First-principles data

compound & system & functional & remark & result \\
\hline
oxygen vacancy in amorphous In$_{2}$O$_{3}$ & independent structural model 4 with 180 atoms & HISS + transition-state theory with r²SCAN prefactors & a learned potential made the glass; not checked against measurements & activation energy E$_{a}$ for diffusion of the defect with charge +2 between 100 and 400 °C 1.60 eV; log10 of the pre-exponential factor of the diffusion coefficient in cm²/s, q = +2, from 100 to 400 °C 0.0 \\
V_O defect in amorphous In-Ga-Zn oxide, In/Ga/Zn = 2/1/1 & independent structural model 2 with 171 atoms & HSE06 (relaxed in HSE06) + transition-state theory with r²SCAN prefactors & a learned potential made the glass; not checked against measurements; corrected for the glass's own relaxation & activation energy E$_{a}$ for diffusion of the defect with charge +2 between 100 and 400 °C 1.19 eV; log10 of the pre-exponential factor of the diffusion coefficient in cm²/s, q = +2, from 100 to 400 °C -1.0 \\
a-Sn-Zn-O (Sn:Zn = 1:1) containing an H_i defect & independent structural model 1 with 155 atoms & HSE06 + transition-state theory with r²SCAN prefactors & a learned potential made the glass; the activation energy is too high, to judge by measurements on In-Ga-Zn oxides & activation energy E$_{a}$ for diffusion of the defect with charge +1 between 100 and 400 °C 1.42 eV; log10 of the pre-exponential factor of the diffusion coefficient in cm²/s, q = +1, from 100 to 400 °C -0.9 \\
V_O in a-Ga-Zn-O (Ga:Zn = 5:1) & independent structural model 5 with 174 atoms & HSE06 + transition-state theory with r²SCAN prefactors & a learned potential made the glass; not checked against measurements; corrected for the glass's own relaxation & activation energy E$_{a}$ for diffusion of the defect with charge +2 between 100 and 400 °C 1.34 eV; log10 of the pre-exponential factor of the diffusion coefficient in cm²/s, q = +2, from 100 to 400 °C -2.1 \\